Calculated properties

Within HSE06 on r²SCAN geometries, the O atom (of those within 4 Å) whose 1s level changes most at an O vacancy holding one H (charge -1; with two electrons trapped on metals) in In-Ga-Zn oxide (amorphous, 2:1:3 metal atomic ratio) (remark: such values missed their lab check; a learned potential made the glass; some sites may ionize in a larger cell; some sites include a lasting rearrangement of the glass; most sites are probably less stable than at charge +1) is found to have a size of the quadrupole coupling C_Q of ¹⁷O (mean over 6 sites) of 3.74 MHz, a size of the quadrupole coupling C_Q of ¹⁷O (lowest of 6 sites) of 2.30 MHz, a size of the quadrupole coupling C_Q of ¹⁷O (highest of 6 sites) of 5.26 MHz and a scatter (1σ) of the size of the quadrupole coupling C_Q of ¹⁷O (over 6 sites) of 1.20 MHz.

The O atom (of those within 4 Å) whose 1s level changes most at interstitial H (charge -1) in In-Ga-Zn oxide (amorphous, 2:2:1 metal atomic ratio) was studied in LAK on r²SCAN geometries (remark: such values missed their lab check; a learned potential made the glass; some sites aren't minima in HSE06; some sites include a lasting rearrangement of the glass; most sites probably have a lower form), where its size of the quadrupole coupling C_Q of ¹⁷O (mean over the 3 sites where it's bonded to 3 In and 1 Ga) equals 1.85 MHz, its size of the quadrupole coupling C_Q of ¹⁷O (mean over the 3 sites where it's bonded to 4 In) equals 2.40 MHz, its size of the quadrupole coupling C_Q of ¹⁷O (mean over the 3 sites where it's bonded to 1 In and 2 Ga) equals 4.69 MHz and its size of the quadrupole coupling C_Q of ¹⁷O (mean over the 4 sites where it's bonded to 1 In, 1 Ga and 1 Zn) equals 4.27 MHz.

Within r²SCAN, the O atom (of those within 4 Å) whose 1s level changes most at an O vacancy holding one H (charge +1) in amorphous In-Ga-Zn oxide (In:Ga:Zn = 5:1:6) (remark: such values missed their lab check; a learned potential made the glass; some sites include a lasting rearrangement of the glass) is found to have a size of the quadrupole coupling C_Q of ¹⁷O (mean over 12 sites) of 2.99 MHz, a size of the quadrupole coupling C_Q of ¹⁷O (lowest of 12 sites) of 1.57 MHz, a size of the quadrupole coupling C_Q of ¹⁷O (highest of 12 sites) of 5.30 MHz and a scatter (1σ) of the size of the quadrupole coupling C_Q of ¹⁷O (over 12 sites) of 1.17 MHz.

The O atom (of those within 4 Å) whose 1s level changes most at an O vacancy (charge 0) in amorphous-phase In₂O₃ was studied in r²SCAN (remark: such values missed their lab check; a learned potential made the glass; most sites may ionize in a larger cell; some sites aren't minima in HSE06; some sites include a lasting rearrangement of the glass), where its size of the quadrupole coupling C_Q of ¹⁷O (mean over 12 sites) equals 3.72 MHz, its size of the quadrupole coupling C_Q of ¹⁷O (lowest of 12 sites) equals 1.33 MHz, its size of the quadrupole coupling C_Q of ¹⁷O (highest of 12 sites) equals 5.85 MHz, its scatter (1σ) of the size of the quadrupole coupling C_Q of ¹⁷O (over 12 sites) equals 1.30 MHz, its size of the quadrupole coupling C_Q of ¹⁷O (mean over the 5 sites where it's bonded to 3 In) equals 4.71 MHz and its size of the quadrupole coupling C_Q of ¹⁷O (mean over the 7 sites where it's bonded to 4 In) equals 3.01 MHz.

Within LAK on r²SCAN geometries, a hydroxyl's O at interstitial H (charge -1; with two electrons trapped on metals) in low-density a-InGaZnO₄ model with ρ = 5.24 g·cm⁻³ (remark: such values missed their lab check; a learned potential made the glass; some sites may ionize in a larger cell; some sites aren't minima in HSE06; most sites include a lasting rearrangement of the glass; most sites are probably less stable than at charge +1) is found to have a size of the quadrupole coupling C_Q of ¹⁷O (mean over 32 sites) of 6.26 MHz, a size of the quadrupole coupling C_Q of ¹⁷O (lowest of 32 sites) of 4.29 MHz, a size of the quadrupole coupling C_Q of ¹⁷O (highest of 32 sites) of 7.51 MHz, a scatter (1σ) of the size of the quadrupole coupling C_Q of ¹⁷O (over 32 sites) of 0.91 MHz, a size of the quadrupole coupling C_Q of ¹⁷O (mean over the 3 sites where it's bonded to 1 Ga and 1 Zn) of 6.82 MHz and a size of the quadrupole coupling C_Q of ¹⁷O (mean over the 6 sites where it's bonded to 2 In and 1 Zn) of 6.61 MHz.

Within r²SCAN, the O atom (of those within 4 Å) whose 1s level changes most at an O vacancy holding one H (charge +1) in In-Ga-Zn oxide (amorphous, 10:1:1 metal atomic ratio) (remark: such values missed their lab check; a learned potential made the glass) is found to have a size of the quadrupole coupling C_Q of ¹⁷O (mean over 12 sites) of 2.73 MHz, a size of the quadrupole coupling C_Q of ¹⁷O (lowest of 12 sites) of 1.37 MHz, a size of the quadrupole coupling C_Q of ¹⁷O (highest of 12 sites) of 5.46 MHz, a scatter (1σ) of the size of the quadrupole coupling C_Q of ¹⁷O (over 12 sites) of 1.38 MHz, a size of the quadrupole coupling C_Q of ¹⁷O (mean over the 3 sites where it's bonded to 3 In) of 4.09 MHz and a size of the quadrupole coupling C_Q of ¹⁷O (mean over the 3 sites where it's bonded to 4 In) of 2.28 MHz.

The O atom (of those within 4 Å) whose 1s level changes most at an O vacancy (charge 0) in amorphous In-Zn oxide (In:Zn = 1:1) was studied in LAK on r²SCAN geometries (remark: such values missed their lab check; a learned potential made the glass; some sites may ionize in a larger cell; some sites aren't minima in HSE06; some sites include a lasting rearrangement of the glass), where its size of the quadrupole coupling C_Q of ¹⁷O (mean over 15 sites) equals 2.37 MHz, its size of the quadrupole coupling C_Q of ¹⁷O (lowest of 15 sites) equals 1.08 MHz, its size of the quadrupole coupling C_Q of ¹⁷O (highest of 15 sites) equals 3.28 MHz, its scatter (1σ) of the size of the quadrupole coupling C_Q of ¹⁷O (over 15 sites) equals 0.70 MHz, its size of the quadrupole coupling C_Q of ¹⁷O (mean over the 5 sites where it's bonded to 2 In and 2 Zn) equals 2.61 MHz and its size of the quadrupole coupling C_Q of ¹⁷O (mean over the 5 sites where it's bonded to 1 In and 3 Zn) equals 1.93 MHz.

The O atom (of those within 4 Å) whose 1s level changes most at an O vacancy (charge +2) in non-crystalline In-Ga oxide of metal composition In:Ga = 3:1 was studied in HSE06 on r²SCAN geometries (remark: such values missed their lab check; a learned potential made the glass; some sites include a lasting rearrangement of the glass), where its size of the quadrupole coupling C_Q of ¹⁷O (mean over the 4 sites where it's bonded to 4 In) equals 3.21 MHz.

Within LAK on r²SCAN geometries, the O atom (of those within 4 Å) whose 1s level changes most at an O vacancy holding one H (charge -1; with two electrons trapped on metals) in In-Ga-Zn oxide (amorphous, 1:2:1 metal atomic ratio) (remark: such values missed their lab check; a learned potential made the glass; some sites may ionize in a larger cell; some sites aren't minima in HSE06; some sites include a lasting rearrangement of the glass; most sites are probably less stable than at charge +1) is found to have a size of the quadrupole coupling C_Q of ¹⁷O (mean over 12 sites) of 3.90 MHz, a size of the quadrupole coupling C_Q of ¹⁷O (lowest of 12 sites) of 2.00 MHz, a size of the quadrupole coupling C_Q of ¹⁷O (highest of 12 sites) of 5.35 MHz and a scatter (1σ) of the size of the quadrupole coupling C_Q of ¹⁷O (over 12 sites) of 1.05 MHz.

Within HSE06 on r²SCAN geometries, the O atom (of those within 4 Å) whose 1s level changes most at an O vacancy (charge +2) in In-Ga-Zn oxide (amorphous, 3:1:2 metal atomic ratio) (remark: such values missed their lab check; a learned potential made the glass; some sites include a lasting rearrangement of the glass) is found to have a size of the quadrupole coupling C_Q of ¹⁷O (mean over the 3 sites where it's bonded to 3 In) of 5.47 MHz and a size of the quadrupole coupling C_Q of ¹⁷O (mean over the 3 sites where it's bonded to 1 In, 1 Ga and 1 Zn) of 3.79 MHz.

A hydroxyl's O at interstitial H (charge +1) in In-Ga-Zn oxide (amorphous, 1:3:6 metal atomic ratio) was studied in r²SCAN (remark: such values missed their lab check; a learned potential made the glass; some sites aren't minima in HSE06; some sites include a lasting rearrangement of the glass), where its size of the quadrupole coupling C_Q of ¹⁷O (mean over 15 sites) equals 5.42 MHz, its size of the quadrupole coupling C_Q of ¹⁷O (lowest of 15 sites) equals 2.62 MHz, its size of the quadrupole coupling C_Q of ¹⁷O (highest of 15 sites) equals 7.36 MHz, its scatter (1σ) of the size of the quadrupole coupling C_Q of ¹⁷O (over 15 sites) equals 1.48 MHz, its size of the quadrupole coupling C_Q of ¹⁷O (mean over the 3 sites where it's bonded to 1 Ga and 1 Zn) equals 6.51 MHz and its size of the quadrupole coupling C_Q of ¹⁷O (mean over the 3 sites where it's bonded to 1 In and 2 Zn) equals 4.50 MHz.

Within LAK on r²SCAN geometries, a hydroxyl's O at interstitial H (charge +1) in amorphous In-Ga-Zn oxide (In:Ga:Zn = 2:1:1) (remark: such values missed their lab check; a learned potential made the glass; some sites aren't minima in HSE06; some sites include a lasting rearrangement of the glass) is found to have a size of the quadrupole coupling C_Q of ¹⁷O (mean over the 4 sites where it's bonded to 1 In, 1 Ga and 1 Zn) of 4.29 MHz.

The O atom (of those within 4 Å) whose 1s level changes most at an O vacancy holding two H (charge 0) in In-Ga-Zn oxide (amorphous, 1:1:4 metal atomic ratio) was studied in LAK on r²SCAN geometries (remark: such values missed their lab check; a learned potential made the glass; some sites include a lasting rearrangement of the glass), where its size of the quadrupole coupling C_Q of ¹⁷O (mean over 4 sites) equals 2.30 MHz, its size of the quadrupole coupling C_Q of ¹⁷O (lowest of 4 sites) equals 1.93 MHz, its size of the quadrupole coupling C_Q of ¹⁷O (highest of 4 sites) equals 3.01 MHz and its scatter (1σ) of the size of the quadrupole coupling C_Q of ¹⁷O (over 4 sites) equals 0.51 MHz.

A hydroxyl's O at interstitial H (charge +1) in amorphous Ga-Zn oxide (Ga:Zn = 1:2) was studied in r²SCAN (remark: such values missed their lab check; a learned potential made the glass; most sites include a lasting rearrangement of the glass), where its size of the quadrupole coupling C_Q of ¹⁷O (mean over 8 sites) equals 5.84 MHz, its size of the quadrupole coupling C_Q of ¹⁷O (lowest of 8 sites) equals 4.58 MHz, its size of the quadrupole coupling C_Q of ¹⁷O (highest of 8 sites) equals 6.63 MHz and its scatter (1σ) of the size of the quadrupole coupling C_Q of ¹⁷O (over 8 sites) equals 0.74 MHz.

A hydroxyl's O at interstitial H (charge +1) in non-crystalline Ga-Zn oxide of metal composition Ga:Zn = 1:5 was studied in r²SCAN (remark: such values missed their lab check; a learned potential made the glass; some sites include a lasting rearrangement of the glass), where its size of the quadrupole coupling C_Q of ¹⁷O (mean over 8 sites) equals 5.81 MHz, its size of the quadrupole coupling C_Q of ¹⁷O (lowest of 8 sites) equals 4.32 MHz, its size of the quadrupole coupling C_Q of ¹⁷O (highest of 8 sites) equals 6.68 MHz and its scatter (1σ) of the size of the quadrupole coupling C_Q of ¹⁷O (over 8 sites) equals 0.98 MHz.

The O atom (of those within 4 Å) whose 1s level changes most at an O vacancy (charge 0) in In-Ga-Zn oxide (amorphous, 2:1:2 metal atomic ratio) was studied in r²SCAN (remark: such values missed their lab check; a learned potential made the glass; some sites may ionize in a larger cell), where its size of the quadrupole coupling C_Q of ¹⁷O (mean over 16 sites) equals 3.40 MHz, its size of the quadrupole coupling C_Q of ¹⁷O (lowest of 16 sites) equals 0.67 MHz, its size of the quadrupole coupling C_Q of ¹⁷O (highest of 16 sites) equals 5.24 MHz, its scatter (1σ) of the size of the quadrupole coupling C_Q of ¹⁷O (over 16 sites) equals 1.34 MHz, its size of the quadrupole coupling C_Q of ¹⁷O (mean over the 4 sites where it's bonded to 2 Ga and 1 Zn) equals 4.39 MHz and its size of the quadrupole coupling C_Q of ¹⁷O (mean over the 4 sites where it's bonded to 2 In and 2 Zn) equals 2.92 MHz.